Q: What does MS2 give for half-Heusler LiMgAs (at 10 GPa)?
A: The computed VBM–CBM gap is 1.50 eV.

Task: estimate the PBE result for GaAl2Sb2As (I-4m2).
Answer: bulk modulus K 54 GPa

Task: estimate the PBEsol result for Li<sub>8</sub>Se<sub>3</sub>S (Pm-3m, cubic).
Answer: atomic volume 16.9 A^3/atom

Q: What does PBEsol give for tetragonal YC<sub>2</sub> (-3% uniaxial strain along [001])?
A: The mean transverse strain ε<sub>trans</sub> is 0.224 %.